Simulation summary

Crystal, Symmetry, Theory, Remark, Energy relative to the composition-weighted average of ZrNi4Ga and ZrCu4Ga in their F-43m forms [meV/atom]
ZrCuNi3Ga, R3m, HSE06, doubtful: the cell and its end members may not have kept one structure, -15.56